Computed values

formula; space group; case; lab value; method; result
tetragonal CaCuN; P42/mmc; -; -; r2SCAN; net magnetization 0.0 μ_B/atom
rhombohedral TlScF6; R-3; -; -; r²SCAN+rVV10, averaged at 300 K; avg. m_h* 8.63 m0
ZnSe doped to 10^16.5 cm⁻³ with nitrogen and grown at 900 °C in 10^0 bar of hydrogen with the anion chemical potential a fraction 0 of the way from the anion-poor to the anion-rich limit; -; -; -; VASP (PBEsol); "base-10 logarithm of the hole concentration per cm³ 16.31; acceptor level E_A 0.0820 eV"
K8OBr6; Fm-3m; -; -; r2SCAN; net magnetization 0.0 μ_B/atom
−1%-strained Ir/Ni2/Co2/Ir1/Au1 heterostructure; -; -; -; spin-polarised PBEsol; "electronic work function φ 5.47 eV; W_sep of the cap 5.99 J/m²"
monoclinic NiPdO4; P2/c; -; -; HSE06; calculated minimum direct band gap 1.03 eV
4H-Ag; -; (10-12) slab; Ag (phase not stated): work function 4.26 eV (polycrystal, not well substantiated, photoelectric); r2SCAN; vacuum work function 4.2 eV
hexagonal CsSb4O6I; P6/mmm; (0001) slab; -; band alignment in G0W0 (on r²SCAN's bands); "IP (G0W0, most stable surface) 6.99 eV; EA (G0W0) 2.80 eV"
cubic CeTh3; Pm-3m; (111) slab; -; PBE; vacuum work function 3.4 eV
orthorhombic SrRhGe; Pnma; -; -; r2SCAN; formation energy -0.7 eV per atom
AcNi2Th2N5; Immm; -; -; PBEsol; calculated bandgap 0.0 eV
KScMo2O8; P-3m1; -; -; r2SCAN; net magnetization 0.0 μ_B/atom